compound  symmetry  system  method  remark  result
AlGa3Sb2As2  Amm2  -  sX-LDA  doubtful: it includes the strain energy of another functional's geometry  mixing enthalpy with respect to Cmmm Al$_2$SbAs and Cmmm Ga$_2$SbAs 2.850 meV/atom
FeNi5  Amm2  Pt substituting for Fe, 1 in 6  N12  -  density of states within about 0.4 eV of the Fermi energy 1.315 states/eV per atom; near-E$_F$ spin polarization -58.94 %; total spin moment per cell 30.57 μB; maximum atom-resolved spin moment 2.649 μB
BaAlNbO$_5$  C2/c, No. 15  -  SevenNet-0 (machine-learned potential)  -  volume 15 Å³/atom
NbReS$_2$Te$_2$  Imm2, No. 44  -  HSE  doubtful: it includes the strain energy of another functional's geometry  E$_f$ -0.7 eV/atom